Crystal; Space group; Theory; Result
Ba3Ge2P4; C2/c; r²SCAN+rVV10; "⟨V_Bader⟩(Ba) 28.6 Å^3; ⟨V_Bader⟩(Ge) 18.4 Å^3; ⟨V_Bader⟩(P) 34.7 Å^3"
ScNbNi2Sn2; Pmn21; r2SCAN meta-GGA; "⟨V_Bader⟩(Sc) 11.3 Å^3; ⟨V_Bader⟩(Nb) 15.9 Å^3; ⟨V_Bader⟩(Ni) 17.0 Å^3; ⟨V_Bader⟩(Sn) 24.1 Å^3"
cubic Y₁₂Fe₆Ge; #204; r2SCAN meta-GGA; "⟨V_Bader⟩(Y) 20.7 Å^3; ⟨V_Bader⟩(Fe) 27.7 Å^3; ⟨V_Bader⟩(Ge) 43.1 Å^3"
tetragonal Ba₂NF; #141; r2SCAN meta-GGA; "⟨V_Bader⟩(Ba) 27.2 Å^3; ⟨V_Bader⟩(N) 21.4 Å^3; ⟨V_Bader⟩(F) 16.8 Å^3"
orthorhombic Na₃ZrF₈; #63; r2SCAN meta-GGA; "⟨V_Bader⟩(Na) 8.6 Å^3; ⟨V_Bader⟩(Zr) 9.8 Å^3; ⟨V_Bader⟩(F) 17.6 Å^3"
La3In4Ga2; C2/m; r2SCAN meta-GGA; "⟨V_Bader⟩(La) 25.7 Å^3; ⟨V_Bader⟩(In) 30.5 Å^3; ⟨V_Bader⟩(Ga) 25.9 Å^3"
hexagonal Sc₂Zn₃In₃; #187; r2SCAN meta-GGA; "⟨V_Bader⟩(Sc) 12.4 Å^3; ⟨V_Bader⟩(Zn) 19.4 Å^3; ⟨V_Bader⟩(In) 24.3 Å^3"
orthorhombic VMoIrPt; #47; r2SCAN meta-GGA; "⟨V_Bader⟩(V) 9.3 Å^3; ⟨V_Bader⟩(Mo) 13.2 Å^3; ⟨V_Bader⟩(Ir) 17.4 Å^3; ⟨V_Bader⟩(Pt) 17.5 Å^3"
K4Y3PaS8; R-3m; r²SCAN+rVV10; "⟨V_Bader⟩(K) 20.5 Å^3; ⟨V_Bader⟩(Y) 14.8 Å^3; ⟨V_Bader⟩(Pa) 21.0 Å^3; ⟨V_Bader⟩(S) 32.8 Å^3"
orthorhombic BaMg₁₀Au₂; #69; r2SCAN meta-GGA; "⟨V_Bader⟩(Ba) 30.0 Å^3; ⟨V_Bader⟩(Mg) 16.2 Å^3; ⟨V_Bader⟩(Au) 44.8 Å^3"
orthorhombic LaScGa₃; #63; r2SCAN meta-GGA; "⟨V_Bader⟩(La) 23.2 Å^3; ⟨V_Bader⟩(Sc) 13.7 Å^3; ⟨V_Bader⟩(Ga) 25.1 Å^3"
Sc2Hf2N3; C2/m; r2SCAN meta-GGA; "⟨V_Bader⟩(Sc) 10.9 Å^3; ⟨V_Bader⟩(Hf) 15.7 Å^3; ⟨V_Bader⟩(N) 13.1 Å^3"
YPdP; P63/mmc; r2SCAN meta-GGA; "⟨V_Bader⟩(Y) 14.7 Å^3; ⟨V_Bader⟩(Pd) 20.4 Å^3; ⟨V_Bader⟩(P) 21.3 Å^3"
NaPdHg; Imma; r2SCAN meta-GGA; "⟨V_Bader⟩(Na) 9.8 Å^3; ⟨V_Bader⟩(Pd) 24.5 Å^3; ⟨V_Bader⟩(Hg) 27.7 Å^3"
triclinic PbPt₂O₄; #2; r2SCAN meta-GGA; "⟨V_Bader⟩(Pb) 20.0 Å^3; ⟨V_Bader⟩(Pt) 14.9 Å^3; ⟨V_Bader⟩(O) 10.9 Å^3"
monoclinic ordered Mg₀.₅Zn₁.₅Ag; #12; r2SCAN meta-GGA; "⟨V_Bader⟩(Mg) 6.0 Å^3; ⟨V_Bader⟩(Ag) 21.3 Å^3; ⟨V_Bader⟩(Zn) 15.5 Å^3"
tetragonal ordered SrZr₀.₂Ti₀.₈O₃; #123; r2SCAN meta-GGA; "⟨V_Bader⟩(Sr) 16.0 Å^3; ⟨V_Bader⟩(Zr) 9.2 Å^3; ⟨V_Bader⟩(Ti) 6.8 Å^3; ⟨V_Bader⟩(O) 13.0 Å^3"
tetragonal La₅Ga₃; #130; r2SCAN meta-GGA; "⟨V_Bader⟩(La) 28.6 Å^3; ⟨V_Bader⟩(Ga) 32.4 Å^3"
tetragonal Ca₆PdAg; #139; r2SCAN meta-GGA; "⟨V_Bader⟩(Ca) 29.0 Å^3; ⟨V_Bader⟩(Pd) 43.4 Å^3; ⟨V_Bader⟩(Ag) 43.1 Å^3"
orthorhombic CsNaPtBi₂; #63; r²SCAN+rVV10; "⟨V_Bader⟩(Cs) 37.8 Å^3; ⟨V_Bader⟩(Na) 11.2 Å^3; ⟨V_Bader⟩(Pt) 28.6 Å^3; ⟨V_Bader⟩(Bi) 43.3 Å^3"
Rb2NaLiTe2; Ibam; r²SCAN+rVV10; "⟨V_Bader⟩(Rb) 31.7 Å^3; ⟨V_Bader⟩(Na) 10.3 Å^3; ⟨V_Bader⟩(Li) 4.3 Å^3; ⟨V_Bader⟩(Te) 63.0 Å^3"
PdPtAu; C2/m; r2SCAN meta-GGA; "⟨V_Bader⟩(Pd) 14.5 Å^3; ⟨V_Bader⟩(Pt) 16.5 Å^3; ⟨V_Bader⟩(Au) 16.6 Å^3"
CaNi6In6; Immm; r2SCAN meta-GGA; "⟨V_Bader⟩(Ca) 12.8 Å^3; ⟨V_Bader⟩(Ni) 14.3 Å^3; ⟨V_Bader⟩(In) 19.1 Å^3"
monoclinic Y₃In₅S₁₂; #11; r2SCAN meta-GGA; "⟨V_Bader⟩(Y) 14.4 Å^3; ⟨V_Bader⟩(In) 16.1 Å^3; ⟨V_Bader⟩(S) 27.3 Å^3"